Simulation summary

With LDA, we obtain for VNi2Te6 [C2/m] a net magnetic moment of 0.20 μB per atom.
Calculations on Ca4 Co3 Ir3 Pb2 [#166] ((0001) in-plane biaxial strain of +2%) with TASK yield a net magnetic moment of 0.38 μB per atom.
With r²SCAN+SOC, we obtain for Nb1 O8 Ti1 V2 [#10] a net magnetic moment of 0.25 μB per atom.
Calculations on Cr1 Cs1 O6 S1 [#149] (120° spiral magnetic order) with PBEsol+U yield a net magnetic moment of 0.00 μB per atom.
Calculations on Gd1 O4 Sb1 [#88] with r2SCAN yield a net magnetic moment of 1.17 μB per atom.
Calculations on Ni5 Pd1 [#12] (magnetic ordering: ferromagnetic) with r2SCAN yield a net magnetic moment of 0.68 μB per atom.
Calculations on Co2Mn3 [C2/m] with PBEsol (remark: not the ground state; doubtful) yield a net magnetic moment of 0.05 μB per atom.
With PBEsol, we obtain for B2 Mn2 Y1 [#139] a net magnetic moment of 0.31 μB per atom.